{"formula": "Ba2La2O5", "sg": "P21/c, No. 14", "xc": "DFT-HSE06", "formation energy [eV atom⁻¹]": -3.1}
{"formula": "TlHfTe2", "sg": "P-3m1, No. 164", "xc": "DFT-r2SCAN", "mean atomic volume [A^3/atom]": 31}
{"formula": "V6Mo5Ir (112) surface", "sg": "Immm, No. 71", "xc": "DFT-r2SCAN", "vacuum work function [eV]": 4.1}
{"formula": "Ta2PtBe2 (101) surface", "sg": "P4/mbm, No. 127", "xc": "DFT-r2SCAN", "vacuum work function [eV]": 4.1}
{"formula": "ZnIn2TeS3", "sg": "P2/m", "xc": "AMSET without the carriers' screening of phonons (r2SCAN's bands fitted to HSE06's, with spin-orbit coupling)", "relative contribution of polar optical phonons to electron scattering in the pure crystal at 600 K [%]": 97, "best-to-worst-axis S²σ ratio at 600 K from AMSET, at the electron concentration that maximizes the best-axis S²σ": 9.5, "maximum n-type power factor along the best axis at 600 K (AMSET) [μW/(cm K²)]": 11.8, "electron conductivity σn at 600 K (10¹⁹ electrons/cm³, AMSET) [S/cm]": 62, "AMSET-calculated mobility at 600 K for an electron concentration of 10¹⁹ cm⁻³ [cm²/Vs]": 39}
{"formula": "Y5Mo2O12", "sg": "C2/m, No. 12", "xc": "DFT-r2SCAN", "crystallographic density Dx [g/cm³]": 5.50, "signed distance to the hull of all other phases (positive above) [meV atom⁻¹]": -34, "atomization energy per atom [eV atom⁻¹]": 6.82}
{"formula": "Ga8BiAs7", "sg": "F-43m", "xc": "DFT-r2SCAN", "B0 [GPa]": 67}
{"formula": "Ba6Pd2Ag", "sg": "P-31m", "xc": "DFT-r2SCAN", "r2SCAN square-wire resistivity ρ (w = 8 nm, T = 300 K) [μΩ-cm]": 76.6}
{"formula": "Ba2V3O9", "sg": "P21, No. 4", "xc": "Boltzmann equation in the hybrid HSE06", "remark": "without scattering by spins", "max/min LTC anisotropy at 300 K (DFT-HSE06 + BTE)": 1.62, "smallest eigenvalue of κ_lat (HSE06, phonon BTE, T = 300 K) [W/(m K)]": 0.64, "directionally averaged HSE06 κL at 300 K [W/(m K)]": 0.85}
{"formula": "BeAl2SiN4", "sg": "Pc, No. 7", "xc": "r2SCAN+rVV10 with independent particles and HSE06's gap, at long wavelengths", "long-wavelength birefringence in the independent-particle approximation": 0.031, "long-wavelength refractive index (IPA)": 2.01}
{"formula": "Bi3AsS3", "sg": "P21/m, No. 11", "xc": "DFT-HSE06", "remark": "without spin-orbit coupling", "computed band gap Eg [eV]": 0.7}
{"formula": "Ba6HfO8", "sg": "Fm-3m, No. 225", "xc": "DFT-r2SCAN", "aa component of the lattice thermal conductivity tensor at 300 K (BTE with r2SCAN force constants) [W/(m K)]": 1.84, "phonon thermal conductivity along b at 300 K from r²SCAN Boltzmann transport calculations [W/(m K)]": 1.84, "lattice contribution to the c-axis thermal conductivity at 300 K from Boltzmann transport theory at the r2SCAN level [W/(m K)]": 1.84, "mean free path above which phonons carry half of the heat at 300 K (Boltzmann transport, r²SCAN) [nm]": 7.0, "average lattice thermal conductivity κL at 300 K without isotope scattering (Boltzmann transport equation, r2SCAN) [W/(m K)]": 1.84, "four-phonon contribution to the total scattering rate of heat-carrying phonons at 300 K (BTE, r2SCAN) [%]": 12.9}
{"formula": "Sc2NH", "sg": "P3m1, No. 156", "xc": "r2SCAN+rVV10", "B0 [GPa]": 130}
{"formula": "Y4Te2SeS4", "sg": "C2/m, No. 12", "xc": "DFT-HSE06", "computed band gap Eg [eV]": 2.2}
{"formula": "MgAl2GeN4", "sg": "I-42m, No. 121", "case": "temperature: 300, bands: hse06, doping: 19", "xc": "Boltzmann transport at a constant relaxation time (r2SCAN's bands fitted to HSE06's, with spin-orbit coupling)", "thermopower at 300 K for 10¹⁹ cm⁻³ hole doping within the constant scattering time approximation [μV/K]": 532, "hole conductivity effective mass at 300 K and a carrier concentration of 10¹⁹ cm⁻³ [m_0]": 1.76, "Nv*K* for 10¹⁹ holes/cm³ at T = 300 K": 6.8, "p-type PF_max (300 K, τ = 10 fs) [μW/(cm K²)]": 41.2, "doping-optimized p-type power factor along the most favorable axis at 300 K for a 10 fs scattering time [μW/(cm K²)]": 47.6, "p-type PF_best/PF_worst at 300 K and the optimal doping for the best axis": 1.2}
{"formula": "ScRh3Ge2", "sg": "P63/mmc, No. 194", "xc": "DFT-r2SCAN", "phonon-limited resistivity at 300 K along the most conductive direction (r2SCAN, with any spin-orbit correction) [μΩ-cm]": 8.50}
{"formula": "zinc-blende MgSe", "xc": "DFT-HSE06", "computed band gap Eg [eV]": 3.7, "experimental value": "band gap = 4.05 eV (zinc blende, 300 K)"}
{"formula": "Li2CaSiS4", "sg": "I-42m", "xc": "an optimally tuned hybrid (PBE-based)", "computed band gap indirectness (E_dir − Eg) from the optimally tuned hybrid [eV]": 0.00, "optimally tuned short-range exact-exchange fraction [%]": 35.5, "spatial spread of the Wannier orbital on which the hybrid functional is tuned [Å²]": 2.06}
{"formula": "Fe5Co3", "sg": "Im-3m, No. 229", "xc": "DFT-r2SCAN", "maximum on-site magnetic moment [μ_B]": 2.96, "saturation magnetization [T]": 2.43, "spin polarization ratio at the Fermi energy (absolute value) [%]": 9, "magnetic energy difference ΔE = E_other − EFM (lowest-energy other order) [meV per magnetic atom]": 219}
{"formula": "RbAgCl4", "sg": "C2/c", "xc": "a model fitted to full electron-phonon transport (PBEsol, on bands fitted to HSE06's)", "n-type PF_max (averaged over directions, model fitted to full electron-phonon matrix elements) [μW/(cm K²)]": 1.2}
{"formula": "ZrCuGe2", "sg": "P4/nmm, No. 129", "xc": "DFT-r2SCAN", "net spin moment [μB/atom]": 0.0}
{"formula": "Ca4MnSe5", "sg": "I-4, No. 82", "xc": "r2SCAN+rVV10", "remark": "the magnetic order is undecided", "maximum on-site magnetic moment [μ_B]": 4.32, "saturation magnetization [T]": 0.18, "magnetic energy difference ΔE = E_other − EFM (lowest-energy other order) [meV per magnetic atom]": 0.0}
{"formula": "Zr4GaGe7", "sg": "I-4m2, No. 119", "xc": "DFT-r2SCAN", "crystallographic density Dx [g/cm³]": 7.20, "signed distance to the hull of all other phases (positive above) [meV atom⁻¹]": -6, "atomization energy per atom [eV atom⁻¹]": 5.03, "Fermi-level density of states [per eV per atom]": 0.23}
{"formula": "SiTeS", "sg": "C2/m, No. 12", "xc": "DFT-HSE06", "computed direct band gap [eV]": 2.32, "computed band-gap energy (incl. SOC) [eV]": 1.88}
{"formula": "Ca3ScSi8", "sg": "P-4m2, No. 115", "xc": "DFT-r2SCAN", "Δω = ω(compressed) − ω0 of the highest Raman-active mode at 1% linear compression [cm⁻¹]": 15.8}
{"formula": "CdMoO2(PO4)", "sg": "P21/c", "xc": "r2SCAN+rVV10", "net spin moment [μB/atom]": 0.0}
{"formula": "SrPbTeO6", "sg": "P312, No. 149", "xc": "a fit to the RPA's screening (on r2SCAN's bands)", "screening wavenumber [Å⁻¹]": 1.35}
{"formula": "CaNb2O4", "sg": "Pbcm, No. 57", "xc": "DFT-r2SCAN", "formation energy [eV atom⁻¹]": -2.9}
{"formula": "MgVO3", "sg": "Cmcm, No. 63", "xc": "r2SCAN+U", "computed Kane energy parameter of the lowest vertical band-to-band transition [eV]": 0.00, "computed blueshift of the optical absorption onset from the electronic band gap [eV]": 0.12, "Δn at 589 nm": 0.277, "real part of the complex refractive index at 589 nm": 1.98}
{"formula": "Y6MnBi2 (11-21) surface", "sg": "P-62m, No. 189", "xc": "DFT-r2SCAN", "surface formation energy [J m⁻²]": 1.0}
{"formula": "Mo3Zn3N", "sg": "Fd-3m, No. 227", "xc": "DFT-r2SCAN", "formation energy [eV atom⁻¹]": -0.2}
{"formula": "Ag2CdSiSe2S2", "sg": "Pc, No. 7", "xc": "DFT-HSE06", "computed direct band gap [eV]": 2.26}